DFT results

InGaZnO4 in the amorphous phase, O atom (bonded to 2 In and 1 Zn; 2.86 Å from the defect) at interstitial H (charge +1; as a hydroxyl; nearest metals Ga at 2.4 Å, In at 2.6 Å, Ga at 2.8 Å, Ga at 2.9 Å and Zn at 3.0 Å) by LAK on r²SCAN geometries (remark: such values missed their lab check; a learned potential made the glass; includes a lasting rearrangement of the glass) => nuclear quadrupole coupling constant C_Q of ¹⁷O 4.80 MHz